In_Al in Al₂RhZr in P4/mmm (1/16 substitution) was studied in r²SCAN+SOC, where its substitution energy equals 1.0 eV. Within r²SCAN+rVV10, S_Se (next to 1 Bi and 2 Sb) in Bi₃Sb₃Se₂Te₇ in Cm (1/6 substitution) (remark: doubtful: it includes the strain energy of another functional's geometry) is found to have a substitution energy of 0.1 eV. Ir_Ta in rhombohedral TaBiBa₂O₆ (1/4 substitution) was studied in DFT-PBEsol, where its substitution energy equals 8.3 eV. Ge substituting for Al in τ-MnAl in P4/mmm (1 in 16) was studied in DFT-HSE06 (remark: doubtful), where its substitution energy equals 0.4 eV.